Calculated properties

Ba₃Lu₂O₆ [I4/mmm] | r²SCAN, harmonic | lowest optical phonon at Γ (negative if imaginary) by r2SCAN: 54 cm⁻¹ | highest phonon at Γ without the LO shift by r2SCAN: 579 cm⁻¹ | lowest phonon among the waves that double the cell (negative if imaginary) by r2SCAN: -32 cm⁻¹ | most imaginary phonon (negative, or 0 if there is none) by r2SCAN: -32 cm⁻¹ | top of the phonon spectrum by r2SCAN: 670 cm⁻¹